DFT results

Task: estimate the r2SCAN+rVV10 result for a 3-atom Mo cluster on Si(100)-(2×1), with one Cl on each dimer atom (lowest form found, including any reaction with the surface) (remark: this method missed its lab check; it reacts with the surface, and a lower structure may well be missing).
Answer: energy per atom relative to the bulk metal 1.65 eV and E_bind per atom, free-atom reference (positive = stable) 4.34 eV

Q: What does rev-vdW-DF2 give for Ta_4 cluster on α-cristobalite SiO₂(101) with 4.9 single silanols per nm² (lowest-energy structure found, unreacted with the surface) (remark: the same calculation in r2SCAN+rVV10 missed its lab check; rests on an intact structure that is metastable against reacting with the surface)?
A: The energy per atom relative to the bulk metal is 3.43 eV and the E_bind per atom, free-atom reference (positive = stable) is 4.82 eV.